Calculated properties

| formula | system | method | remark | result |
|---|---|---|---|---|
| reaction of adsorbed NH3 with adsorbed I to give adsorbed NH2 and HI on silicon-terminated IrSi(011) (lattice constants b < a < c) | - | r2SCAN+rVV10//rev-vdW-DF2 | not checked against measurements | reaction energy (each species adsorbed separately) 1.52 eV |
| SiO2(101) (α-cristobalite, 4.9 single silanols/nm²) | reaction O-SiH2(NEt2)* + OH → O-SiH(NEt2)* + H2O (hydrogen abstraction by a radical; following O-H* + SiH2(NEt2)2 → O-SiH2(NEt2)* + HNEt2; the grafted Si is bonded to one O of the surface), 1.63 nm² cell | HSE06-D3(BJ)//r2SCAN+rVV10 | not checked against measurements | reaction energy (from the separated reactants to the separated products) -1.23 eV; reaction energy (from the separated reactants to the adsorbed products, before desorption) -1.81 eV; desorption energy of the gaseous product 0.58 eV |
| bare molybdenum(110) | reaction Mo(cht)(CO)3 → Mo(cht)(CO)2* + CO* (Mo(cht)(CO)3 = tricarbonyl(cycloheptatriene)molybdenum) at a full inhibitor layer of (dimethylamino)trimethylsilane (bound by SiMe3(NMe2) → SiC5H14N* + ½ H2; 2.0 per nm²), less one molecule per cell,, 1.54 nm² cell | r2SCAN+rVV10 | not checked against measurements | reaction energy (from the separated reactants to the adsorbed products) -5.88 eV |
| dissociation of adsorbed Ta(CH3O)2N into adsorbed Ta(CH3O)2 and adsorbed N on the N-terminated (10-11) surface of ε-TaN | - | r2SCAN+rVV10//rev-vdW-DF2 | this method puts whole depositions too far uphill | reaction energy (each species adsorbed separately) 1.18 eV |
| Si(100)-(2×1), with one H on each dimer atom | etch step (*O)2(*SiH)SiH + F2(g) → (*O)(*SiH)SiHF + *OF (F2 breaking the Si-O back bond; O inserted in two of its back bonds), 1.18 nm² cell | HSE06-D3(BJ)//r2SCAN+rVV10 | not checked against measurements | reaction energy (from the separated reactants to the product) -1.47 eV |
| CH3NH2* dissociation into CH3* + NH2* on the silicon-terminated (210) surface of HfSi (b < c < a setting) | - | rev-vdW-DF2 | not checked against measurements | reaction energy (each species adsorbed separately) 0.10 eV |
| amorphous HfO2 with 6.7 OH per nm² | reaction O-H* + Ru(C6H6)(chd) → O-Ru(chd)(C6H6·H)* (Ru(C6H6)(chd) = (benzene)(1,3-cyclohexadiene)ruthenium), 1.19 nm² cell | HSE06-D3(BJ)//r2SCAN+rVV10 | not checked against measurements; one patch of a glass that a learned potential made | reaction energy (from the separated reactants to the adsorbed products, with the surface annealed) -0.23 eV |
| *Al(CH3)3 + *TiI4 → *Al(CH3)3I + *TiI3 on Al-terminated Al3Ti(110) | - | rev-vdW-DF2 | this method puts whole depositions too far uphill | reaction energy (each species adsorbed separately) 0.27 eV |
| the reaction SiHF* → SiF* + H* on Ni/Si-terminated NiSi(111) | - | rev-vdW-DF2 | not checked against measurements | reaction energy (each species adsorbed separately) -0.76 eV |
| bare Ru(0001) | reaction RuO4 → RuO3* + O* at a full inhibitor layer of butyl(dimethylamino)dimethylsilane (bound by SiMe2(nBu)(NMe2) → SiC8H20N* + ½ H2; 1.9 per nm²), 1.57 nm² cell | rev-vdW-DF2//r2SCAN+rVV10 | not checked against measurements; the inhibitors move aside, over an unknown barrier | reaction energy (from the separated reactants to the adsorbed products) -4.21 eV |
| amorphous MoO3 with 4.1 OH per nm² (a model of molybdenum's native oxide) | reaction O-H* + Ru(tmm)(CO)3 → O-Ru(CO)3(tmm·H)* (Ru(tmm)(CO)3 = tricarbonyl(trimethylenemethane)ruthenium) at a full inhibitor layer of acetic acid (bound by AcOH + OH* → C2H3O2* + H2O; 4.1 per nm²), less one molecule per cell,, 1.46 nm² cell | optB88-vdW//r2SCAN+rVV10 | not checked against measurements; a structure isn't fully relaxed; one patch of a glass that a learned potential made; the reference layer relaxed to a lower form | reaction energy (from the separated reactants to the adsorbed products) -0.84 eV |
| AlHBr* → AlH* + Br* on W(110) | - | RPBE//rev-vdW-DF2 | this method puts whole depositions too far uphill | reaction energy (each species adsorbed separately) 0.24 eV |